Calculated properties

At the r2SCAN+rVV10 level, SnTe2 (P-3m1) shows a bulk interlayer spacing of 6.51 Å and a shortest interlayer contact of 3.86 Å.

At the r2SCAN+rVV10 level, the (0 0 1) SnN₂Se₂ surface (No. 12) (N-terminated, with N beneath, from the bulk band edges) shows a CBM depth below vacuum of 5.2 eV.

According to DD-RSH-CAM, the S_P defect in BaSi₂P₂ (No. 105) (remark: further charges may be stable) has an ε(1+/1−) − Ev of 1.28 eV and an Ec − ε(1+/1−) of 0.04 eV.

According to r2SCAN meta-GGA, the (1 1 1̄) monoclinic MoO₂ surface (O-terminated, with O and Mo₄O₄ beneath) has an E_vac − EF of 5.3 eV. In the lab, MoO2 (P21/c) shows a work function of 5.9 eV (photoemission spectroscopy).